Calculated properties

1. Nb4N3 [I4/mmm], bound H–vacancy pair, with the vacancy on the N site,, the lowest of the inequivalent N sites, H next to 6 Nb: PBEsol on rescaled r²SCAN geometries (remark: not checked against measurements; a site further from the vacancy may bind it more) binding energy of interstitial H to the vacancy (positive if they attract, without zero-point energy) -0.24 eV, binding energy of interstitial H to the vacancy (positive if they attract, with zero-point energy from r2SCAN) -0.26 eV